First-principles data

| Formula | Space group | Case | Theory | Remark | Result |
|---|---|---|---|---|---|
| Zn2SnSiO6 | R3 | - | LDA | - | directionally averaged hole effective mass (harmonic mean) 2.240 m_0 |
| ordered MoS0.75Te1.25 | #6 | - | LDA | - | directionally averaged hole effective mass (harmonic mean) 1.784 m_0 |
| Sr2HfZrS5O | #8 | - | PBE | - | directionally averaged hole effective mass (harmonic mean) 0.388 m_0 |
| ordered Mg0.25Zn0.75F2 | #71 | - | PBEsol | doubtful | directionally averaged hole effective mass (harmonic mean) 1.958 m_0 |
| ordered Ga0.8Al0.2Sb0.6As0.4 | #44 | - | r2SCAN | - | directionally averaged hole effective mass (harmonic mean) 0.092 m_0; formation energy referenced to the Imm2 phases of Ga4AlSb5 and Ga4AlAs5 21.79 meV/atom |
| ScIn2Al3Mg3O12 | #8 | - | r2SCAN | doubtful | directionally averaged hole effective mass (harmonic mean) 2.363 m_0 |
| PtSTe | - | sheet | GLLB-SC | - | directionally averaged hole effective mass (harmonic mean) 1.316 m_0 |
| CsYHgS3 | #63 | - | r2SCAN | doubtful | directionally averaged hole effective mass (harmonic mean) 0.722 m_0 |
| Al6Sb4AsP | #21 | - | PBE | - | directionally averaged hole effective mass (harmonic mean) 0.189 m_0; largest normal-mode wavenumber at the simulation cell's Brillouin-zone center 365.3 cm^-1; formation energy referenced to the I-4m2 phases of Al3Sb2P and Al3Sb2As -0.554 meV/atom |
| ordered GaSe0.5S0.5 | #12 | freestanding sheet, 2 ML | LDA | - | directionally averaged hole effective mass (harmonic mean) 2.884 m_0 |
| GeSc2Se3S | #44 | - | PBE | - | directionally averaged hole effective mass (harmonic mean) 0.505 m_0; formation energy referenced to the I-4m2 phases of GeSc2Se4 and GeSc2S4 5.276 meV/atom |
| In3AlGa2Se6 | - | sheet | PBEsol | - | directionally averaged hole effective mass (harmonic mean) 2.732 m_0; mixing energy relative to isostructural InGaSe2 and InAlSe2 sheets -2.784 meV/atom |
| ordered W0.5Mo0.5SSe | #8 | freestanding sheet, 2 ML | PBE+D3(BJ) | - | directionally averaged hole effective mass (harmonic mean) 1.119 m_0 |
| Li12Cl9IBr2 | #12 | - | LDA | - | directionally averaged hole effective mass (harmonic mean) 0.700 m_0; formation energy referenced to the R-3m phases of Li4Cl3Br and Li4Cl3I 1.929 meV/atom |
| Li6VBr8 | #225 | - | r2SCAN | - | directionally averaged hole effective mass (harmonic mean) 6.346 m_0; largest local spin magnetic moment μ_spin 2.661 Bohr magnetons |
| HfZrTiGeO8 | #16 | - | r2SCAN+rVV10 | doubtful | directionally averaged hole effective mass (harmonic mean) 2.659 m_0 |
| CdTeMoO6 | P-421m | sheet, 2 layers | PBE+D3(BJ) | doubtful | directionally averaged hole effective mass (harmonic mean) 2.065 m_0 |
| LiInAg6O4 | #166 | - | LDA | - | directionally averaged hole effective mass (harmonic mean) 0.602 m_0 |
| ordered Sn0.5Ge0.5Se0.75Te0.25 | #6 | - | PBEsol | - | directionally averaged hole effective mass (harmonic mean) 0.261 m_0 |
| ordered Cd0.375Mg0.625S0.625Se0.375 | #8 | - | mBJ | doubtful | directionally averaged hole effective mass (harmonic mean) 0.881 m_0 |
| ordered Sn0.5Ge0.5Se | #26 | - | LDA | - | directionally averaged hole effective mass (harmonic mean) 0.348 m_0 |
| YNbO4 | #4 | - | PBE | - | directionally averaged hole effective mass (harmonic mean) 1.998 m_0 |
| LaYTa2O8 | P1 | - | r2SCAN | - | directionally averaged hole effective mass (harmonic mean) 2.071 m_0 |
| WMoS2Te2 | Cm | - | LDA | - | directionally averaged hole effective mass (harmonic mean) 0.962 m_0 |
| Pb9Cd3Se4S2Te6 | #12 | - | r2SCAN | - | directionally averaged hole effective mass (harmonic mean) 0.320 m_0; formation energy referenced to the R-3m phases of Pb3CdSe2Te2 and Pb3CdS2Te2 1.732 meV/atom |
| InSbSe3 | #160 | freestanding sheet, 1-layer | PBE+D3(BJ) | - | directionally averaged hole effective mass (harmonic mean) 0.380 m_0 |
| Ba2CaPbZr4O12 | I4/mmm | - | LDA | doubtful | directionally averaged hole effective mass (harmonic mean) 1.332 m_0 |
| Sn2PbCdZnSe5 | #8 | - | AM05 | - | directionally averaged hole effective mass (harmonic mean) 0.323 m_0 |
| AlSe | #12 | freestanding sheet, 1-layer | LDA | - | directionally averaged hole effective mass (harmonic mean) 0.768 m_0 |
| BiSbS2Br2 | #31 | - | PBE+D3 | - | directionally averaged hole effective mass (harmonic mean) 0.890 m_0 |
| Ge4SeS3 | Pm | - | LDA | - | directionally averaged hole effective mass (harmonic mean) 0.461 m_0 |
| BiSbSeTe2 | #160 | freestanding sheet, 1-layer | LDA | - | directionally averaged hole effective mass (harmonic mean) 0.262 m_0 |